DFT results

With B2GP-PLYP-D3(BJ)//ωB97X-D3(BJ), we obtain for the gas-phase ion-pair formation e⁻ + MgCl(OiPr) → Mg(OiPr)⁺ (rearranged) + Cl⁻ + e⁻ (remark: not checked against measurements) a thermochemical threshold energy at 0 K of 8.37 eV.
With PBE0-D3(BJ)//ωB97X-D3(BJ), we obtain for the gas-phase dissociative ionization e⁻ + ZnEt2(thf) → ZnEt(thf) + C2H5⁺ + 2 e⁻ (thf: tetrahydrofuran) (remark: not checked against measurements) a thermochemical threshold energy at 0 K of 10.93 eV.
With r²SCAN-D4//ωB97X-D3(BJ), we obtain for the gas-phase ion-pair formation e⁻ + GeMe(OH) → Ge(OH)⁺ + CH3⁻ + e⁻ (remark: not checked against measurements) a thermochemical threshold energy at 0 K of 9.70 eV.
Calculations on the gas-phase dissociative ionization e⁻ + GaH2Me → GaHMe⁺ + H + 2 e⁻ with CCSD(T)//ωB97X-D3(BJ) (remark: not checked against measurements) yield a thermochemical threshold energy at 0 K of 9.89 eV.
With B2GP-PLYP-D3(BJ)//ωB97X-D3(BJ), we obtain for the gas-phase dissociative ionization e⁻ + AlMe3(thf) → AlMe3 + THF⁺ + 2 e⁻ (thf: tetrahydrofuran) (remark: not checked against measurements) a thermochemical threshold energy at 0 K of 10.31 eV.
With B2GP-PLYP-D3(BJ)//ωB97X-D3(BJ), we obtain for the dissociative attachment process e + SbClBr<sub>2</sub> → Cl + SbBr<sub>2</sub>⁻ in the gas phase (remark: not checked against measurements; a ground state's spin is unsure) a thermochemical threshold energy at 0 K of 1.30 eV.
Calculations on the gas-phase dissociative electron attachment e⁻ + In(OEt)3 → In(OEt)2 + OEt⁻ with ωB97M-V//ωB97X-D3(BJ) (remark: not checked against measurements) yield a thermochemical threshold energy at 0 K of 1.37 eV.
With PBE0-D3(BJ)//ωB97X-D3(BJ), we obtain for the gas-phase dissociative ionization e⁻ + C3F8 → n-C3F7 + F⁺ + 2 e⁻ (parent molecule: octafluoropropane) a thermochemical threshold energy at 0 K of 22.55 eV.
With B2GP-PLYP-D3(BJ)//ωB97X-D3(BJ), we obtain for dissociative attachment (e + CoS → Co⁻ + S, gas phase) (remark: not checked against measurements) a thermochemical threshold energy at 0 K of 2.22 eV.
With ωB97M-V//ωB97X-D3(BJ), we obtain for the gas-phase electron-impact dissociative ionization e + LuBr<sub>3</sub> → LuBr<sub>2</sub>⁺ + Br + 2e (remark: not checked against measurements) a thermochemical threshold energy at 0 K of 11.40 eV.
Calculations on the gas-phase dissociative electron attachment e⁻ + TeHMe → TeH + CH3⁻ with ωB97M-V//ωB97X-D3(BJ) (remark: not checked against measurements) yield a thermochemical threshold energy at 0 K of 2.13 eV.
With ωB97M-V//ωB97X-D3(BJ), we obtain for the gas-phase ion-pair formation e⁻ + SiMe3(NiPr2) → SiMe2(NiPr2)⁺ + CH3⁻ + e⁻ (remark: not checked against measurements) a thermochemical threshold energy at 0 K of 8.98 eV.